crystal	case	method	remark	trap energy above the valence band of 1L MoS$_{2}$, +1/-1 transition [eV]
interstitial hydrogen near the interface between amorphous HfO$_{2}$ and monolayer MoS$_{2}$	a-HfO$_{2}$ side, 4.3 Å from interface 1, nearest neighbors 1 Hf and 1 O (q = +1), 2 Hf (q = -1)	TASK	one site in one model; one charge is only metastable; its depth differs with its charge; the same calculation in HSE06 missed its lab check	2.63